Formula & Space group & Case & Theory & Result \\
\hline
Cr5FeSe3Te3 & P3m1, #156 & -0.5% equibiaxial strain in (0001) & DFT-r2SCAN & density of states within about 0.4 eV of the Fermi level 0.599 states/eV per atom; spin polarisation near the Fermi level 9.07 %; largest spin moment on one atom 3.803 μB \\
SnSi2O6 & C2, #5 & - & vdW-DF-C09 & volume 12.9 Å³ per atom \\
Mo4SSe3Te4 & Pm, #6 & - & r2SCAN+rVV10 & formation energy -0.52 eV per atom \\
B33 HfPt & Cmcm, #63 & - & LDA (VWN) & density of states within about 0.2 eV of the Fermi level 0.453 states/eV per atom; mean Fermi velocity 4.316 10⁵ m/s \\